Simulation summary

- NiRuW2 (Pmm2, #25), +1% uniaxial strain along [001]: PET-OMat-S (machine-learned potential) volume 14 Å³ per atom
- Rh5W3 (Amm2, #38): r2SCAN+SOC volume 14 Å³ per atom